HSE06 hybrid DFT predicts that Zn on Hf's site near the interface of amorphous HfO2 on amorphous In3GaZn2O8 (0.9 Å into the amorphous HfO2 from interface 2, at a site bonded to 8 O) (remark: one site in one model) has an integrated spin density in charge state +1 of 1 μ_B, a length of the shortest bond formed by the Zn atom, with O, charge state +1 of 1.994 Å, a net atomic charge on the Zn atom from IAO population analysis, charge state +1 of 1.51 e and a largest Hirshfeld atomic magnetic moment, on O, in charge state +1 of 0.57 μ_B. r2SCAN meta-GGA gives Sn-site Ir (Ir_Sn) in rutile SnO2 (net spin 1 μB at charge +2 and 2 μB at charge +1) (remark: one charge would lose its carrier to a band; from an extrapolated curve; such barriers missed their lab check, and real ones can be far lower) an electron capture barrier from Marcus theory (initial charge state +2) of 0.82 eV and a Marcus barrier for hole capture in charge state +1 of 0.26 eV. HSE06 hybrid DFT predicts that the Sc–Li complex (Sc_Al–Li_Al) in w-AlN (charge -1, spin 1/2, about Cs symmetry, nucleus: Li with 4 N at 1.95 to 2.29 Å, part of the defect, 2.29 Å from the atom with the most spin) has an A(⁷Li) principal value (smallest in magnitude) of -2.33 MHz, an A(⁷Li) principal value (middle in magnitude) of -10.0 MHz and a ⁷Li A-tensor eigenvalue with the largest absolute value of -10.4 MHz. transition-state theory on r2SCAN+rVV10 predicts that the reaction Si-O + NH3 → Si-NH2 + H-O of one molecule with one Si-O bond in non-crystalline CaMgSi2O6 (at one 1.6 Å bond picked as typical, with the attacked Si bonded to 4 O, and the leaving O to 1 Si, 1 Mg and 1 Ca at angles of 118° and 144° to the bond) (remark: not checked against measurements; a learned potential made the glass; other bonds change too; may be several orders of magnitude too high; the search is unsure in glasses with a metal; leaves out any barrier to the bond's final parting; no tunnelling or back reaction) has a common logarithm of the rate per bond in s⁻¹ at sorption equilibrium with 1 bar of gas at 25 °C of -29.8. RPBE//rev-vdW-DF2 gives H2 adsorbed on Si-terminated MnP-type RhSi(011) (axes b < a < c) precovered with 12.6 Si per nm² (1.58 nm² cell) (remark: the same calculation in rev-vdW-DF2 missed its lab check on clean surfaces; the search may have missed a lower arrangement of the layer) an adsorption energy (negative values indicate binding) of 0.02 eV and a change in adsorption energy relative to the clean surface (positive = weaker binding) of 0.01 eV. r2SCAN on HSE06 geometries predicts that a Mg-vacancy complex (V_C–Mg_C) in cubic diamond (C) (charge -1, spin 3/2, about C2h symmetry, nucleus: C with 4 C at 1.53 to 1.55 Å, 2.41 Å from the atom with the most spin, mean of 4 alike, the lower in isotropic coupling's size of 2 such) (remark: the ground state is unsure) has a spin density integrated over the atom's Voronoi cell of 0.027 electrons. LAK on r2SCAN geometries predicts that a Ga atom (bonded to 4 O; 3.60 Å from the defect) at an O vacancy with one H 2.5 Å away (charge -1; as H on metal; the missing O was bonded to 1 In and 2 Zn; the metals nearest to the vacant site are Zn at 1.2 Å, In at 1.9 Å, Zn at 2.8 Å, Ga at 3.1 Å and Ga at 3.4 Å) in low-density a-InGaZnO4 (ρ = 5.24 g/cm³) (remark: such values missed their lab check; a learned potential made the glass; metals trap two of the electrons, and in HSE06 such forms are almost never as stable as charge +1) has a ⁷¹Ga quadrupolar coupling constant C_Q of 15.8 MHz. r2SCAN-D4//ωB97X-D3(BJ) predicts that dissociative ionization of gaseous ScCl2(NiPr2) into ScCl(NiPr2) + Cl⁺ + 2 e⁻ by electron impact (remark: not checked against measurements) has a thermochemical threshold at 0 K of 18.39 eV.